First-principles data

HSE06 hybrid DFT predicts that Be substituting for Pt in WPt2 (Immm) (1 in 18) has a substitution energy E_sub of 1.14 eV.

GGA-PBEsol gives B(O) in hexagonal La₅OSi₃ (P6₃/mcm) (1 out of 4) a substitution energy E_sub of 7.05 eV.